Calculated properties

Compound & Space group & Case & Method & DOS within ~0.2 eV of E$_{F}$ [states/eV per atom] & σ (uniaxial, tension positive) [GPa] \\
\hline
eta-AuSn$_{4}$ & Ccce, No. 68 & +3% strain along [010], no Poisson relaxation & r2SCAN & 0.427 & 2.317 \\